Computed values

V_W in the near-interface region of amorphous HfO$_2$ on a WS$_2$ monolayer, 3.1 Å into the monolayer WS2 from interface 2, at a site bonded to 6 S / r2SCAN+rVV10 (remark: one site in one model; the carrier is trapped on other atoms nearby; not converged with the cell's size; the same calculation in HSE06 missed its lab check) / (+2/+1) charge transition level above the VBM of monolayer WS$_2$: 0.52 eV / (+1/-1) charge transition level above the VBM of monolayer WS$_2$: 0.36 eV